First-principles data

Calculations on tricarbonyl(trimethylenemethane)ruthenium adsorbed on a full inhibitor layer of butanethiol (bound by BuSH + OH* → C4H9S* + H2O; 5.8 per nm²), less one molecule per cell, on hydroxylated hexagonal La$_{2}$O$_{3}$(0001) slab with a surface OH concentration of 10.0 nm⁻² (simulation cell cross-section 1.20 nm²) with transition-state theory on optB88-vdW//r2SCAN+rVV10 (remark: not checked against measurements; the slab has a lower form; the surface has many forms, and lower ones may exist; with estimated vibrations) yield an Arrhenius activation energy for molecular desorption (250 °C) of 0.74 eV, a log10 of the molecular desorption rate constant in s⁻¹ at 150 °C of 8.7, a log10 of the molecular desorption rate constant in s⁻¹ at 250 °C of 10.4 and a log10 of the molecular desorption rate constant in s⁻¹ at 350 °C of 11.5.

With transition-state theory on r2SCAN+rVV10, we obtain for HfCl4 adsorbed on Cu(100)-c(2×2)-Cl (fourfold hollow sites) (simulation cell cross-section 1.01 nm²) (remark: not checked against measurements) an Arrhenius activation energy for molecular desorption (250 °C) of 0.34 eV, a lg(A/s⁻¹) for desorption of the undissociated molecule, T = 250 °C of 16.1, a log10 of the molecular desorption rate constant in s⁻¹ at 150 °C of 12.0 and a log10 of the molecular desorption rate constant in s⁻¹ at 250 °C of 12.8.

With transition-state theory on optB88-vdW//r2SCAN+rVV10, we obtain for MoO2Cl2 adsorbed on a full inhibitor layer of 2,2,6,6-tetramethyl-3,5-heptanedione (enol) (bound by Hthd → C11H19O2* + ½ H2; 1.7 per nm²) on clean TiN (100) facet (simulation cell cross-section 1.78 nm²) (remark: not checked against measurements; it binds more strongly between the inhibitors; its electronic state is in doubt; the adsorbed precursor is ionized, so this holds only at about one per cell; with estimated vibrations) an Arrhenius activation energy for molecular desorption (400 °C) of 1.19 eV, a log10 of the molecular desorption rate constant in s⁻¹ at 250 °C of 4.9, a log10 of the molecular desorption rate constant in s⁻¹ at 400 °C of 7.5 and a log10 of the molecular desorption rate constant in s⁻¹ at 550 °C of 9.1.

Calculations on HfCl4 adsorbed on monoclinic HfO$_{2}$(001) after amination to coverages of 3.8 nm⁻² bridging NH$_{2}$ and 3.8 nm⁻² bridging OH (simulation cell cross-section 1.06 nm²) with transition-state theory on ωB97M-V//r2SCAN+rVV10 (remark: not checked against measurements; the slab has a lower form) yield an Arrhenius activation energy for molecular desorption (250 °C) of 2.49 eV, a log10 of the molecular desorption rate constant in s⁻¹ at 150 °C of -12.3, a log10 of the molecular desorption rate constant in s⁻¹ at 250 °C of -6.6, a log10 of the molecular desorption rate constant in s⁻¹ at 350 °C of -2.8 and a log10 of the molecular desorption rate constant in s⁻¹ at 450 °C of 0.0.

Calculations on tricarbonyl(trimethylenemethane)ruthenium adsorbed on a full inhibitor layer of (dimethylamino)dimethyl(3,3,3-trifluoropropyl)silane (bound by SiMe2(C2H4CF3)(NMe2) → SiC7H15NF3* + ½ H2; 1.9 per nm²), less one molecule per cell, on clean Ru(0001) (simulation cell cross-section 1.57 nm²) with transition-state theory on optB88-vdW//r2SCAN+rVV10 (remark: not checked against measurements; with estimated vibrations) yield an Arrhenius activation energy for molecular desorption (250 °C) of 1.12 eV, a log10 of the molecular desorption rate constant in s⁻¹ at 150 °C of 4.8, a log10 of the molecular desorption rate constant in s⁻¹ at 250 °C of 7.4 and a log10 of the molecular desorption rate constant in s⁻¹ at 350 °C of 9.1.

With transition-state theory on r2SCAN+rVV10, we obtain for (cyclopentadienyl)tris(dimethylamido)hafnium adsorbed on bare TiC(100) (1.21 nm² cell) (remark: not checked against measurements) an Arrhenius activation energy for molecular desorption (250 °C) of 1.50 eV, a lg(A/s⁻¹) for desorption of the undissociated molecule, T = 250 °C of 23.1, a log10 of the molecular desorption rate constant in s⁻¹ at 150 °C of 5.2, a log10 of the molecular desorption rate constant in s⁻¹ at 250 °C of 8.7, a log10 of the molecular desorption rate constant in s⁻¹ at 350 °C of 11.0 and a log10 of the molecular desorption rate constant in s⁻¹ at 450 °C of 12.6.

Calculations on hydridodimethylaluminium adsorbed on a full inhibitor layer of (dimethylamino)trimethylsilane (bound by SiMe3(NMe2) + H* → SiC3H9* + C2H7N; 0.7 per nm²) on methylated a-SiO$_{2}$ slab modeling SiOCH, bearing 2.8 Si-CH$_{3}$ groups and 1.4 OH groups per nm² (simulation cell cross-section 1.45 nm²) with transition-state theory on rev-vdW-DF2//r2SCAN+rVV10 (remark: not checked against measurements; one patch of a glass that a learned potential made; the slab may have a lower form; with estimated vibrations) yield an Arrhenius activation energy for molecular desorption (250 °C) of 0.72 eV, a log10 of the molecular desorption rate constant in s⁻¹ at 150 °C of 10.5 and a log10 of the molecular desorption rate constant in s⁻¹ at 250 °C of 12.1.

With transition-state theory on optB88-vdW//r2SCAN+rVV10, we obtain for H2 adsorbed on amorphous WO3 with 4.1 OH per nm² (a model of tungsten's native oxide), carrying the product of O-H* + Mo(NMe2)4 → O-Mo(NMe2)3* + HNMe2 (simulation cell cross-section 1.46 nm²) (remark: not checked against measurements; one patch of a glass that a learned potential made; the precursor's own reaction is doubtful) an Arrhenius activation energy for molecular desorption (250 °C) of 0.01 eV, a log10 of the molecular desorption rate constant in s⁻¹ at 150 °C of 12.4, a log10 of the molecular desorption rate constant in s⁻¹ at 250 °C of 12.5, a log10 of the molecular desorption rate constant in s⁻¹ at 350 °C of 12.5 and a log10 of the molecular desorption rate constant in s⁻¹ at 450 °C of 12.5.

Calculations on H2 adsorbed on a full inhibitor layer of 2,2,6,6-tetramethyl-3,5-heptanedione (enol) (bound by Hthd → C11H19O2* + ½ H2; 1.3 per nm²) on clean Mo(110) (simulation cell cross-section 1.54 nm²) with transition-state theory on optB88-vdW//r2SCAN+rVV10 (remark: r2SCAN+rVV10 missed its lab check on layers' densities and losses; a bond of the adsorbed molecule is much longer than in the gas) yield an Arrhenius activation energy for molecular desorption (250 °C) of 0.27 eV, a log10 of the molecular desorption rate constant in s⁻¹ at 150 °C of 11.3, a log10 of the molecular desorption rate constant in s⁻¹ at 250 °C of 11.9, a log10 of the molecular desorption rate constant in s⁻¹ at 350 °C of 12.3 and a log10 of the molecular desorption rate constant in s⁻¹ at 450 °C of 12.6.

With transition-state theory on HSE06-D3(BJ)//r2SCAN+rVV10, we obtain for HfCl4 adsorbed on NH$_{2}$- and H-passivated Si(100)-(2×1) with one of each on every dimer and the NH$_{2}$ groups lined up on a single side of the row (simulation cell cross-section 1.18 nm²) (remark: not checked against measurements) an Arrhenius activation energy for molecular desorption (250 °C) of 1.86 eV, a log10 of the molecular desorption rate constant in s⁻¹ at 150 °C of -3.8, a log10 of the molecular desorption rate constant in s⁻¹ at 250 °C of 0.4, a log10 of the molecular desorption rate constant in s⁻¹ at 350 °C of 3.3 and a log10 of the molecular desorption rate constant in s⁻¹ at 450 °C of 5.4.

Calculations on tetrakis(dimethylamido)hafnium adsorbed on a full inhibitor layer of aniline (bound by aniline → C6H6N* + ½ H2; 3.9 per nm²), less one molecule per cell, on pristine cubic TaN(100), distorted (simulation cell cross-section 1.54 nm²) with transition-state theory on optB88-vdW//r2SCAN+rVV10 (remark: not checked against measurements; its electronic state is in doubt; the ideal slab's distortion is peculiar to this cell; with estimated vibrations) yield an Arrhenius activation energy for molecular desorption (250 °C) of 1.14 eV, a log10 of the molecular desorption rate constant in s⁻¹ at 150 °C of 5.5, a log10 of the molecular desorption rate constant in s⁻¹ at 250 °C of 8.1 and a log10 of the molecular desorption rate constant in s⁻¹ at 350 °C of 9.9.

With transition-state theory on rev-vdW-DF2//r2SCAN+rVV10, we obtain for H2O adsorbed on a full inhibitor layer of bis(dimethylamino)dimethylsilane (bound by SiMe2(NMe2)2 → SiC6H17N2* + ½ H2; 1.2 per nm²) on clean Pt(111) (simulation cell cross-section 1.67 nm²) (remark: r2SCAN+rVV10 missed its lab check on layers' densities and losses) an Arrhenius activation energy for molecular desorption (250 °C) of 0.37 eV, a log10 of the molecular desorption rate constant in s⁻¹ at 150 °C of 9.7, a log10 of the molecular desorption rate constant in s⁻¹ at 250 °C of 10.6, a log10 of the molecular desorption rate constant in s⁻¹ at 350 °C of 11.1 and a log10 of the molecular desorption rate constant in s⁻¹ at 450 °C of 11.5.

With transition-state theory on ωB97M-V//r2SCAN+rVV10, we obtain for tetrakis(dimethylamido)hafnium adsorbed on a full inhibitor layer of (dimethylamino)trimethylsilane (bound by SiMe3(NMe2) + H* → SiC3H9* + C2H7N; 3.3 per nm²), less one molecule per cell, on Si0.5Ge0.5(100), with OH on each dimer's Si and H on its Ge, on alternate sides of the row (1.22 nm² cell) (remark: not checked against measurements; one random arrangement of the alloy; with estimated vibrations) an Arrhenius activation energy for molecular desorption (250 °C) of 0.85 eV, a log10 of the molecular desorption rate constant in s⁻¹ at 150 °C of 9.0, a log10 of the molecular desorption rate constant in s⁻¹ at 250 °C of 10.9 and a log10 of the molecular desorption rate constant in s⁻¹ at 350 °C of 12.2.

With transition-state theory on r2SCAN+rVV10, we obtain for WOCl4 adsorbed on a full inhibitor layer of butanethiol (bound by BuSH → C4H9S* + ½ H2; 6.1 per nm²), less one molecule per cell, on clean W(110) (simulation cell cross-section 1.48 nm²) (remark: not checked against measurements; it binds more strongly between the inhibitors; the adsorbed precursor is ionized, so this holds only at about one per cell; the reference layer relaxed to a lower form; with estimated vibrations) an Arrhenius activation energy for molecular desorption (400 °C) of 1.63 eV, a lg(A/s⁻¹) for desorption of the undissociated molecule, T = 400 °C of 16.7, a log10 of the molecular desorption rate constant in s⁻¹ at 250 °C of 1.0, a log10 of the molecular desorption rate constant in s⁻¹ at 400 °C of 4.5 and a log10 of the molecular desorption rate constant in s⁻¹ at 550 °C of 6.7.

Calculations on bis(ethylcyclopentadienyl)ruthenium adsorbed on a full inhibitor layer of (dimethylamino)trimethylsilane (bound by SiMe3(NMe2) → SiMe3(NMe2)*; 0.9 per nm²) on amorphous Al$_{2}$O$_{3}$ bearing 7.2 fluorine atoms per square nanometer (simulation cell cross-section 1.11 nm²) with transition-state theory on HSE06-D3(BJ)//r2SCAN+rVV10 (remark: not checked against measurements; crowded by its periodic images; one patch of a glass that a learned potential made; the slab has a lower form; with estimated vibrations) yield an Arrhenius activation energy for molecular desorption (250 °C) of 1.06 eV, a log10 of the molecular desorption rate constant in s⁻¹ at 150 °C of 5.6, a log10 of the molecular desorption rate constant in s⁻¹ at 250 °C of 8.0 and a log10 of the molecular desorption rate constant in s⁻¹ at 350 °C of 9.6.

With transition-state theory on r2SCAN+rVV10, we obtain for bis(ethylcyclopentadienyl)ruthenium adsorbed on a full inhibitor layer of 1,2-ethanedithiol (bound by ethanedithiol + NH2* → C2H5S2* + NH3; 3.4 per nm²) on amorphous Si$_{3}$N$_{4}$ surface with 4.3 NH$_{2}$ nm⁻² and 4.3 NH nm⁻² (simulation cell cross-section 1.16 nm²) (remark: not checked against measurements; crowded by its periodic images; one patch of a glass that a learned potential made; the reference layer relaxed to a lower form; the slab has a lower form; with estimated vibrations) an Arrhenius activation energy for molecular desorption (250 °C) of 0.65 eV, a lg(A/s⁻¹) for desorption of the undissociated molecule, T = 250 °C of 18.2, a log10 of the molecular desorption rate constant in s⁻¹ at 150 °C of 10.5, a log10 of the molecular desorption rate constant in s⁻¹ at 250 °C of 12.0 and a log10 of the molecular desorption rate constant in s⁻¹ at 350 °C of 13.0.